DFT results

Within r²SCAN+rVV10, antipolar orthorhombic (Pbca) Hf0.5Zr0.5O2 with In on 12.5% of the cation sites and Nb on 12.5% of the cation sites (stress-free, one quasi-random Hf12Zr12In4Nb4O64 cell) is found to have an average effective coordination number of In of 6.8, a mean bond length around In of 2.202 angstrom, an average effective coordination number of Hf of 6.8, a mean bond length around Hf of 2.134 angstrom, an average effective coordination number of Zr of 6.8 and a mean bond length around Zr of 2.145 angstrom.
Within r²SCAN+rVV10, an anatase cell of 8 TiO2 units with indium replacing 1 of the titanium atoms and 1 Li in the interstices (most stable of the configurations tested, unstressed, monoclinic Cm) (remark: not checked against measurements) is found to have an effective CN of In atoms of 5.9, a largest deviation of In from its ideal lattice site of 0.00 angstrom, a largest deviation of O from its ideal lattice site of 0.22 angstrom, a mean bond distance around Li of 1.945 angstrom, a minimum Li bond distance d_min of 1.916 angstrom and an effective CN of Li atoms of 4.5.